Calculated properties

Formula & Symmetry & Functional & Result \\
\hline
Fr2InAmI6 & Fm-3m & r2SCAN+rVV10 & magnitude of the Am spin magnetic moment with spin-orbit coupling 6.12 μB \\
CoNiZnSn & F$\bar{4}$3m & r²SCAN & magnitude of the Co spin magnetic moment with spin-orbit coupling 1.33 μB; magnitude of the Ni spin magnetic moment with spin-orbit coupling 0.28 μB; total spin magnetic moment with spin-orbit coupling 1.46 μB per formula unit \\
Rb$_2$UBrCl$_6$ & P1 & r2SCAN+U & magnitude of the U spin magnetic moment with spin-orbit coupling 1.03 μB; total spin magnetic moment with spin-orbit coupling 0.93 μB per formula unit \\
Ta$_2$VS$_6$ & Cm & r2SCAN+rVV10 & magnitude of the V spin magnetic moment with spin-orbit coupling 1.41 μB \\
TiVW$_2$ & Immm & r²SCAN & magnitude of the V spin magnetic moment with spin-orbit coupling 0.72 μB \\
HgUBr$_3$ & R$\bar{3}$ & r2SCAN+rVV10 & magnitude of the U spin magnetic moment with spin-orbit coupling 2.64 μB; total spin magnetic moment with spin-orbit coupling 2.90 μB per formula unit \\
UY3Cs4Te8 & R-3m & r2SCAN+rVV10 & magnitude of the U spin magnetic moment with spin-orbit coupling 2.67 μB; total spin magnetic moment with spin-orbit coupling 2.89 μB per formula unit \\
K$_2$PuW$_3$O$_{12}$ & R$\bar{3}$m & r²SCAN & magnitude of the Pu spin magnetic moment with spin-orbit coupling 3.31 μB \\